Calculated properties

Task: estimate the PET-OMat-S (machine-learned potential) result for Co₂BiSbO₆ in R3̄, no. 148.
Answer: G_Hill 56.99 GPa, Hill Young's modulus E_H 148.3 GPa, elastic stiffness c11 230.5 GPa, elastic stiffness c12 99.69 GPa, elastic stiffness c13 75.37 GPa and elastic stiffness c33 172.4 GPa